Simulation summary

Crystal	Case	Method	Remark	ΔE_B(Zn 1s, initial state) with respect to the pristine-film Zn average [eV]	Initial-state Zn 1s core-level binding energy shift relative to the same atom in the defect-free structure [eV]
amorphous In-Ga-Zn-O (In:Ga:Zn = 5:1:6)	Zn atom (with a share of the trapped electrons; neighbours O at 1.93, 2.08 and 2.13 Å; nearest metal Zn at 2.46 Å; 1.64 Å from the defect) at an O vacancy holding one H (charge -1; as H on metal; the missing O was bonded to 1 In and 3 Zn; nearest metals Zn at 1.6 Å, Zn at 1.8 Å, In at 2.0 Å, Zn at 2.2 Å and Zn at 3.1 Å)	r²SCAN	not checked against measurements; a learned potential made the glass; it may ionize in a larger cell; metals trap two of the electrons, and in HSE06 such forms are almost never as stable as charge +1; without the cell's charged background, about 0.2 eV higher per unit of positive charge; with the core hole its sign may differ	0.67	0.54
amorphous In-Ga-Zn oxide (In:Ga:Zn = 1:1:4)	Zn atom (bonded to 4 O; 3.08 Å from the defect) at an O vacancy holding two H (charge 0; as two H on metals; the missing O was bonded to 4 Zn; nearest metals Zn at 1.9 Å, Zn at 2.0 Å, Zn at 2.1 Å, Zn at 2.1 Å and Zn at 3.7 Å)	r²SCAN	not checked against measurements; a learned potential made the glass; includes a lasting rearrangement of the glass; with the core hole its sign may differ	-0.08	0.03
a-InGaZnO4 at a low density of 5.24 g/cm³	Zn atom (bonded to 4 O; 3.49 Å from the defect) at an O vacancy holding one H (charge -1; as H on metal; the missing O was bonded to 1 Ga and 2 Zn; nearest metals Zn at 1.3 Å, Zn at 1.6 Å, Ga at 1.7 Å, In at 3.1 Å and Zn at 3.5 Å)	r²SCAN	not checked against measurements; a learned potential made the glass; metals trap two of the electrons, and in HSE06 such forms are almost never as stable as charge +1; without the cell's charged background, about 0.2 eV higher per unit of positive charge; with the core hole its sign may differ	-0.26	0.04
amorphous oxide of Ga and Zn in the atomic ratio 1:5	Zn atom (bonded to 3 O; 3.36 Å from the defect) at interstitial H (charge +1; as a hydroxyl; nearest metals Zn at 2.3 Å, Zn at 2.4 Å, Zn at 2.5 Å, Zn at 2.7 Å and Zn at 2.7 Å)	r²SCAN	not checked against measurements; a learned potential made the glass; includes a lasting rearrangement of the glass; without the cell's charged background, about 0.2 eV higher per unit of positive charge; with the core hole its sign may differ	0.58	-0.07
amorphous In-Ga-Zn-O (In:Ga:Zn = 2:1:1)	Zn atom (bonded to 4 O; 3.21 Å from the defect) at an O vacancy (charge 0; the missing O was bonded to 1 In and 2 Ga; nearest metals Ga at 1.6 Å, Ga at 1.6 Å, In at 2.1 Å, Zn at 3.2 Å and In at 3.2 Å)	r²SCAN	not checked against measurements; a learned potential made the glass; with the core hole its sign may differ	0.16	-0.03
amorphous In-Ga-Zn-O (In:Ga:Zn = 4:2:3)	Zn atom (bonded to 5 O; 3.65 Å from the defect) at interstitial H (charge -1; as a hydroxyl; nearest metals Zn at 2.3 Å, Ga at 2.3 Å, Zn at 2.6 Å, Zn at 2.7 Å and In at 2.7 Å)	r²SCAN	not checked against measurements; a learned potential made the glass; metals trap two of the electrons, and in HSE06 such forms are almost never as stable as charge +1; without the cell's charged background, about 0.2 eV higher per unit of positive charge; with the core hole its sign may differ	-0.22	-0.15
amorphous In-Zn oxide (In:Zn = 1:3)	Zn atom (bonded to 4 O; 3.93 Å from the defect) at an O vacancy holding one H (charge +1; as H on metal; the missing O was bonded to 3 In and 1 Zn; nearest metals Zn at 2.0 Å, In at 2.1 Å, In at 2.2 Å, In at 2.7 Å and Zn at 2.8 Å)	r²SCAN	not checked against measurements; a learned potential made the glass; without the cell's charged background, about 0.2 eV higher per unit of positive charge; with the core hole its sign may differ	0.11	0.03
amorphous Ga-Zn oxide (Ga:Zn = 5:1)	Zn atom (bonded to 5 O; 3.93 Å from the defect) at interstitial H (charge -1; as H on metal; nearest metals Ga at 1.6 Å, Ga at 2.4 Å, Ga at 2.9 Å, Ga at 3.0 Å and Zn at 3.1 Å)	r²SCAN	not checked against measurements; a learned potential made the glass; usually not the lowest form at this charge; without the cell's charged background, about 0.2 eV higher per unit of positive charge; with the core hole its sign may differ	-0.44	-0.46
amorphous oxide of In and Zn in the atomic ratio 1:1	Zn atom (bonded to 4 O; to 5 O without the defect; 2.64 Å from the defect) at an O vacancy (charge 0; the missing O was bonded to 1 In and 3 Zn; nearest metals In at 1.7 Å, Zn at 1.7 Å, Zn at 1.7 Å, Zn at 2.6 Å and Zn at 3.3 Å)	r²SCAN	not checked against measurements; a learned potential made the glass; with the core hole its sign may differ	0.43	0.21
amorphous In-Ga-Zn-O (In:Ga:Zn = 1:3:6)	Zn atom (bonded to 4 O; to 3 O without the defect; 3.53 Å from the defect) at an O vacancy holding one H (charge +1; as H on metal; the missing O was bonded to 1 Ga and 3 Zn; nearest metals Zn at 1.7 Å, Zn at 1.9 Å, Zn at 2.2 Å, Ga at 2.9 Å and Zn at 2.9 Å)	r²SCAN	not checked against measurements; a learned potential made the glass; without the cell's charged background, about 0.2 eV higher per unit of positive charge; with the core hole its sign may differ	-0.11	-0.39
amorphous In-Ga-Zn-O (In:Ga:Zn = 3:1:2)	Zn atom (bonded to 4 O; 3.45 Å from the defect) at an O vacancy holding one H (charge +1; as H on metal; the missing O was bonded to 2 In and 1 Ga; nearest metals Ga at 1.8 Å, In at 2.2 Å, In at 2.4 Å, Ga at 3.4 Å and Zn at 3.5 Å)	r²SCAN	not checked against measurements; a learned potential made the glass; without the cell's charged background, about 0.2 eV higher per unit of positive charge; with the core hole its sign may differ	-0.34	-0.01
amorphous In-Zn oxide (In:Zn = 1:2)	Zn atom (bonded to 4 O; 2.05 Å from the defect) at an O vacancy holding one H (charge -1; as H on metal; the missing O was bonded to 2 In and 2 Zn; nearest metals Zn at 1.9 Å, Zn at 2.0 Å, In at 2.2 Å, In at 2.4 Å and Zn at 3.3 Å)	r²SCAN	not checked against measurements; a learned potential made the glass; it may ionize in a larger cell; metals trap two of the electrons, and in HSE06 such forms are almost never as stable as charge +1; without the cell's charged background, about 0.2 eV higher per unit of positive charge; with the core hole its sign may differ	0.29	0.12
amorphous In-Ga-Zn-O (In:Ga:Zn = 1:1:2)	Zn atom (bonded to 3 O; to 4 O without the defect; 3.16 Å from the defect) at interstitial H (charge +1; as a hydroxyl; nearest metals Zn at 2.3 Å, In at 2.5 Å, Zn at 2.6 Å, In at 2.7 Å and Zn at 3.2 Å)	r²SCAN	not checked against measurements; a learned potential made the glass; without the cell's charged background, about 0.2 eV higher per unit of positive charge; with the core hole its sign may differ	0.55	0.43
amorphous oxide of Ga and Zn in the atomic ratio 1:2	Zn atom (bonded to 4 O; 3.71 Å from the defect) at an O vacancy (charge 0; the missing O was bonded to 2 Ga and 2 Zn; nearest metals Ga at 1.6 Å, Ga at 1.7 Å, Zn at 2.6 Å, Zn at 2.8 Å and Zn at 3.3 Å)	r²SCAN	not checked against measurements; a learned potential made the glass; includes a lasting rearrangement of the glass; with the core hole its sign may differ	-0.44	-0.14
amorphous In-Ga-Zn-O (In:Ga:Zn = 2:2:1)	Zn atom (bonded to 4 O; 3.41 Å from the defect) at interstitial H (charge +1; as a hydroxyl; nearest metals Ga at 2.4 Å, In at 2.5 Å, Ga at 2.7 Å, Ga at 2.8 Å and In at 3.2 Å)	r²SCAN	not checked against measurements; a learned potential made the glass; without the cell's charged background, about 0.2 eV higher per unit of positive charge; with the core hole its sign may differ	0.01	-0.02
amorphous In-Ga-Zn oxide (In:Ga:Zn = 3:2:1)	Zn atom (bonded to 5 O; 2.83 Å from the defect) at interstitial H (charge -1; as H on metal; nearest metals In at 1.7 Å, Zn at 2.8 Å, In at 3.1 Å, Ga at 3.2 Å and Ga at 3.2 Å)	r²SCAN	not checked against measurements; a learned potential made the glass; usually not the lowest form at this charge; without the cell's charged background, about 0.2 eV higher per unit of positive charge; with the core hole its sign may differ	-0.43	-0.07
amorphous In-Ga-Zn-O (In:Ga:Zn = 2:1:2)	Zn atom (bonded to 5 O; to 6 O without the defect; 2.81 Å from the defect) at interstitial H (charge +1; as a hydroxyl; nearest metals In at 2.5 Å, In at 2.7 Å, In at 2.8 Å, Zn at 2.8 Å and In at 2.9 Å)	r²SCAN	not checked against measurements; a learned potential made the glass; includes a lasting rearrangement of the glass; without the cell's charged background, about 0.2 eV higher per unit of positive charge; with the core hole its sign may differ	-0.18	0.11
amorphous In-Ga-Zn-O (In:Ga:Zn = 1:2:1)	Zn atom (bonded to 5 O; 3.00 Å from the defect) at interstitial H (charge -1; as H on metal; nearest metals Zn at 1.7 Å, In at 2.0 Å, In at 2.6 Å, Zn at 3.0 Å and Ga at 3.1 Å)	r²SCAN	not checked against measurements; a learned potential made the glass; usually not the lowest form at this charge; without the cell's charged background, about 0.2 eV higher per unit of positive charge; with the core hole its sign may differ	-0.25	-0.03
amorphous In-Ga-Zn-O (In:Ga:Zn = 5:1:3)	Zn atom (bonded to 4 O; 2.56 Å from the defect) at an O vacancy holding two H (charge +2; as one H on metal and a hydroxyl; the missing O was bonded to 2 In and 1 Zn; nearest metals In at 2.0 Å, In at 2.1 Å, Zn at 2.3 Å, In at 3.2 Å and Zn at 3.3 Å)	r²SCAN	not checked against measurements; a learned potential made the glass; without the cell's charged background, about 0.2 eV higher per unit of positive charge; with the core hole its sign may differ	0.05	0.02